Computed values

Within r2SCAN+rVV10, monoclinic NiIrSb6 in C2/m is found to have a plasma frequency of 2.24 eV, a rms Fermi velocity of 3.39 ×10⁵ m/s, a resistivity times mean free path of 36.5 ×10⁻¹⁶ Ω m², a lowest plasma frequency of 2.06 eV, a highest plasma frequency of 2.46 eV and a resistivity times mean free path along best axis of 29.7 ×10⁻¹⁶ Ω m². hexagonal Sr3GaN3 in P63/m was studied in GW (G0W0@r2SCAN), where its calculated least direct gap equals 1.53 eV, its quasiparticle weight at valence top equals 0.71, its quasiparticle weight at conduction bottom equals 0.78, its calculated band gap with spin-orbit coupling equals 1.43 eV and its calculated least direct gap with spin-orbit coupling equals 1.53 eV. monoclinic Ti8Nb2Ir in C2/m was studied in r²SCAN, where its mean Bader basin volume (Ti) equals 13.5 Å³, its mean Bader basin volume (Nb) equals 24.1 Å³ and its mean Bader basin volume (Ir) equals 29.5 Å³. Within r2SCAN+rVV10, triclinic Hg3Br5F in P-1 is found to have a calculated least direct gap of 2.21 eV and a calculated band gap with spin-orbit coupling of 2.12 eV. Within r²SCAN, tetragonal Mg4TiRh5 in P4/mmm is found to have a formation energy of -0.63 eV/atom. Within r2SCAN+rVV10, rhombohedral Tl4La3CeSe8 in R-3m is found to have a site moments (Ce) of 1.02 μB. Ag3CoCl2F6 in P-1 was studied in r2SCAN+U, where its electron mass (at 5° from [1−11]) equals 1.4 m_e, its electron mass (at 5° from [1−1−1]) equals 8.6 m_e and its electron mass (at 26° from [11−1]) equals 14 m_e. Within r²SCAN, monoclinic Ni4Rh3Ir2 in C2/m is found to have a formation energy of 0.04 eV/atom. Within r2SCAN+rVV10, monoclinic C13H8ClNO4 in Cc is found to have a volume of 10.9 Å³/atom. Within r2SCAN shifted to the HSE06 gap, monoclinic CsPuF5 in C2/c is found to have an onset of direct absorption at 1 per μm of 3.85 eV, a calculated onset above band gap of 0.09 eV, an onset of direct absorption at 10 per μm of 7.47 eV, a direct absorption at 589 nm of 0.00 per μm and an efficiency of an ideal solar cell 0.5 μm thick by direct absorption of 0.2 %. orthorhombic SiTe in Cmc21 was studied in r2SCAN+rVV10, where its nearest neighbours (Si–Si) equals 2.37 Å and its nearest neighbours (Si–Te) equals 2.54 Å. Within r²SCAN, orthorhombic La2PdAu3 in Pmm2 is found to have an interband ε2 (3 eV) of 9.7 and an interband ε2 (5 eV) of 7.1.